First-principles data

We ran rev-vdW-DF2 on the reaction ZrI4* + Si* → ZrI3* + SiI* on Si-terminated ZrSi2(021) (axes c < a < b) and found that its Zr-I distance in the transition state (breaking bond) is 2.96 Å, its I-Si distance in the transition state (forming bond) is 3.79 Å, its magnitude of the transition state's imaginary frequency (rigid slab) is 10 cm-1, its net Bader charge on the adsorbate in the transition state is -0.28 e and its zero-point correction to the forward barrier is -0.01 eV.